WTi2VC4 [R-3m], neutral V-on-W antisite, 32-atom cell
functional: DFT-LDA
DOS within ~0.4 eV of E_F: 0.397 states/eV per atom

TiIr6Rh [Fm-3m], Fe substituting for Rh, 1 in 4
functional: r2SCAN+rVV10
DOS within ~0.4 eV of E_F: 0.794 states/eV per atom
spin polarization near E_F: -2.15 %
largest local magnetic moment (spin contribution): 3.084 μB

CHfN₃Ti₃ [Pm3̄m, cubic], substitutional tin on the hafnium site, 1 in every 4 substituted
functional: HSE12s
DOS within ~0.4 eV of E_F: 0.312 states/eV per atom

Al₇Ta₆ [R3̄m, rhombohedral]
functional: GGA-PBEsol
DOS within ~0.4 eV of E_F: 0.589 states/eV per atom

Cr₆GaGe [Pm3̄, cubic]
functional: DFT-LDA
DOS within ~0.4 eV of E_F: 0.721 states/eV per atom

AlCTa₂ MAX phase [P6₃/mmc, hexagonal], substitutional manganese on the aluminum site, with 12.5% manganese
functional: GGA-PBEsol
DOS within ~0.4 eV of E_F: 0.375 states/eV per atom
spin polarization near E_F: 0.31 %
net magnetic moment of the simulation cell (spin only): 3.028 μB
largest local magnetic moment (spin contribution): 3.136 μB

Si₂Ta [P3₂12, trigonal], substitutional iron on the tantalum site, 1 in every 9 substituted
functional: OFR2
DOS within ~0.4 eV of E_F: 0.310 states/eV per atom

PdRuV₆ [Pm3̄, cubic], neutral vacant ruthenium site, 32-atom supercell
functional: MS-PBEl
DOS within ~0.4 eV of E_F: 1.067 states/eV per atom

A15 AuTi₃, substitutional tantalum on the titanium site, 1 in every 24 substituted
functional: HISS
DOS within ~0.4 eV of E_F: 0.575 states/eV per atom

Fe₁₅GaGe₄ [P4/mmm, tetragonal]
functional: r2SCAN+rVV10
DOS within ~0.4 eV of E_F: 0.466 states/eV per atom
spin polarization near E_F: -3.71 %
largest local magnetic moment (spin contribution): 2.741 μB

AsSn₃Te₂ [C2/m, monoclinic]
functional: r²SCAN
DOS within ~0.4 eV of E_F: 0.398 states/eV per atom

AuCu₅Pt₆ [Immm, orthorhombic], neutral vacant copper site (site 2 of 3), 36-atom supercell
functional: GGA-PBEsol
DOS within ~0.4 eV of E_F: 1.075 states/eV per atom

BNi₆Sn₂ [Fm3̄m, cubic]
functional: DFT-LDA
DOS within ~0.4 eV of E_F: 0.599 states/eV per atom

Ba₄S₂Sb [P2₁/m, monoclinic], neutral antimony antisite on the sulfur site, 28-atom supercell
functional: DFT-LDA
DOS within ~0.4 eV of E_F: 0.481 states/eV per atom

Ge₄Pd₃PtY₂ [C222, orthorhombic], substitutional indium on the palladium site (5-fold site), 1 in every 9 substituted
functional: vdW-DF3-opt1
DOS within ~0.4 eV of E_F: 0.498 states/eV per atom

CaNbRh [P4/nmm], Zr substituting for Ca, 1 in 8
functional: r²SCAN
DOS within ~0.4 eV of E_F: 0.695 states/eV per atom

Au₃Cu₃PdSn₅ [Cm, monoclinic]
functional: DFT-LDA
DOS within ~0.4 eV of E_F: 0.375 states/eV per atom

B₂Ni₅Y [Immm, orthorhombic], neutral vacant yttrium site, 32-atom supercell
functional: SOGGA11
DOS within ~0.4 eV of E_F: 0.563 states/eV per atom

AlBa₂Te₄ [P2₁/m, monoclinic]
functional: AM05
remark: doubtful
DOS within ~0.4 eV of E_F: 0.053 states/eV per atom

Y4Pd2Ag [R-3m], Co substituting for Pd, 1 in 8
functional: r2SCAN+rVV10
DOS within ~0.4 eV of E_F: 0.758 states/eV per atom

Pd2GaS3 [Cm]
functional: WC
DOS within ~0.4 eV of E_F: 0.330 states/eV per atom

Co₈NbTaW₂ [P3m1, trigonal]
functional: r²SCAN
DOS within ~0.4 eV of E_F: 1.391 states/eV per atom

B₂FeMnSc [I4̄m2, tetragonal], neutral nitrogen interstitial defect, 25-atom supercell
functional: r²SCAN
DOS within ~0.4 eV of E_F: 0.455 states/eV per atom
spin polarization near E_F: -0.94 %
net magnetic moment of the simulation cell (spin only): 16.55 μB
largest local magnetic moment (spin contribution): 2.086 μB

AsNaTe₂Zr₂ [R3̄m, rhombohedral]
functional: HSE
DOS within ~0.4 eV of E_F: 0.252 states/eV per atom